Simulation summary

Formula	Case	Theory	Remark	Infrared intensity (per cell, summed over both in-plane directions) [km/mol]
α-cristobalite SiO2(101) with 4.9 single silanols per nm²	band of the bend of OH bonded to La and Si (one mode per cell) at the reacting site after the step La-O-H* + Hf(NMe2)4 → La-O-Hf(NMe2)3* + HNMe2 (earlier: LaCp3 binds at O-H and loses Cp as CpH, then H2O replaces the grafted group's Cp with OH, releasing CpH (twice)), 1.6 nm² cell	DFT-PBEsol	not checked against measurements; another conformer than in r2SCAN+rVV10; other bonds also changed, which the equation doesn't show; the product may have lower forms; rough, from few k-points	29